Task: estimate the DFT (PBEsol) result for one adsorbed Ga atom on an Ru(10-10) substrate.
Answer: distance to the nearest Ru atom (at its lowest site) 2.56 Å, height above the clean surface's outermost atom (at its lowest site) 1.49 Å, Bader charge (at its lowest site) 0.26 e and magnitude of its Hirshfeld spin moment (at its lowest site) 0.00 μB

Task: estimate the DFT (PBEsol) result for a lone cobalt adatom on a pseudomorphic Ru monolayer film on Rh(111) (remark: the added element's arrangement is assumed).
Answer: distance to the nearest Ru atom (at the easiest hop's saddle) 2.26 Å, height above the clean surface's outermost atom (at the easiest hop's saddle) 1.72 Å, Bader charge (at the easiest hop's saddle) 0.16 e and magnitude of its Hirshfeld spin moment (at the easiest hop's saddle) 1.83 μB